Computed values

tantalum niobium bismuth oxide Ta2NbBiO10 in Amm2 / PET-MAD-S 1.6 (machine-learned potential) / V/N 17.6 A^3/atom
GaB2N2As in P3m1 / r2SCAN meta-GGA / V/N 10.4 A^3/atom
calcium silver oxide CaAgO2 in Cmme, -2.4% axial strain in the [001] direction / MACE-MPA-0 (machine-learned potential) / V/N 13.6 A^3/atom
strontium titanium ruthenium oxide Sr2TiRuO6 in P4/mcc / DFT (PBE) / V/N 12.3 A^3/atom